Computed values

Task: estimate the r²SCAN+rVV10 result for ordered Cd₀.₂₅Zn₀.₇₅GaSbTe [Cm].
Answer: cell volume per atom 29.1 Å³ per atom

Task: estimate the HSE result for Cu2 Ge1 S2 Se1 [Imm2].
Answer: cell volume per atom 19.7 Å³ per atom

Q: What does r²SCAN give for Al16 Gd12 O48 Si3 [R3]?
A: The cell volume per atom is 11.2 Å³ per atom.

Task: estimate the r²SCAN result for Ni1 Te4 Zr2 [C2/m].
Answer: cell volume per atom 25.3 Å³ per atom

Q: What does vdW-DF3-opt2 give for In1 Se1 [P-3m1]?
A: The cell volume per atom is 29.4 Å³ per atom.

Task: estimate the r²SCAN+rVV10 result for Cs5BiO4 [C2/m].
Answer: cell volume per atom 29.6 Å³ per atom

Task: estimate the r²SCAN result for Pd15As2 [P-1] (no spin).
Answer: cell volume per atom 15.3 Å³ per atom

Task: estimate the r²SCAN result for Li6 O4 Zn1 [Cmcm].
Answer: cell volume per atom 9.0 Å³ per atom

Task: estimate the r²SCAN result for LaTa2Ru3 [I4/mmm].
Answer: cell volume per atom 18.0 Å³ per atom

Task: estimate the r²SCAN result for Fe1 Sb1 Ti1 [F-43m].
Answer: cell volume per atom 18.0 Å³ per atom

Q: What does r²SCAN+rVV10 give for Mg4 N2 O1 [Fd-3m]?
A: The cell volume per atom is 12.1 Å³ per atom.

Q: What does r²SCAN+U give for Ni7Al2O10 [P-1]?
A: The cell volume per atom is 9.2 Å³ per atom.

Q: What does r²SCAN+rVV10 give for Ag1 O5 Te1 V1 [P2₁/c]?
A: The cell volume per atom is 13.5 Å³ per atom.

Q: What does r²SCAN+rVV10 give for Ac7 Ra1 Sb5 Se1 Te2 [P4/mmm]?
A: The cell volume per atom is 38.4 Å³ per atom.

Q: What does r²SCAN give for Al8 O48 U1 W11 [P2]?
A: The cell volume per atom is 15.4 Å³ per atom.

Task: estimate the r²SCAN+rVV10 result for Bi8 Ca1 K3 Ni6 Sc6 Se3 Y3 [P3m1].
Answer: cell volume per atom 26.2 Å³ per atom